First-principles data

[r²SCAN+rVV10] Si₀.₅Ge₀.₅(100)-(2×1) slab with every dimer atom bonded to a single F, etch step (*Ge)(*GeF)(*Si)SiF + F(g) → (*GeF)(*Si)SiF2 + *Ge• (F• breaking the Si-Ge back bond, from the Si side), initial bond lengths at one Si site: Si–F 1.59 Å, Si–Si 2.36 Å, Si–Ge 2.39 and 2.47 Å, cell area 1.22 nm² (remark: its electronic state is in doubt; one random arrangement of the alloy): Si-F distance of the newly formed bond in the product = 1.59 Å
[PBEsol on r²SCAN+rVV10 geometries] a shorted capacitor of tetragonal (P4mm) PbZr0.5Ti0.5O3 (001) between Al(001) electrodes, 16 cation planes thick, ending in (Zr,Ti)O2 below and PbO above, ordered alloy, fcc Al strained to fit the film, abrupt single-domain model (remark: not checked against measurements; an electrode reconstructed; carriers spilled into the film in r2SCAN+rVV10, so barriers and fields reflect a pinned band edge, not the interface; such voltages were far off in lab checks, mostly with the wrong sign): built-in voltage (ΦBn,top − ΦBn,bottom)/q at D = 0 = 0.70 V